Calculations on an N DB (two Si backbonds) + H near the Si3N4/Si(001) interface (0.4 angstroms inside the Si3N4 (amorphous) from interface 1) with HSE06 hybrid DFT (remark: one site in one model; the defect moves or rebonds away from this site; a lower structure may be missing; not checked against measurements) yield a binding energy (positive if bound) relative to interstitial H 4.3 Å into the amorphous Si3N4 (Fermi level at the VBM of Si) of 0.14 eV, a binding energy (positive if bound) relative to interstitial H 4.3 Å into the amorphous Si3N4 (Fermi level at mid-gap of Si) of 0.99 eV and a binding energy (positive if bound) relative to interstitial H 4.3 Å into the amorphous Si3N4 (Fermi level at the CBM of Si) of 1.01 eV.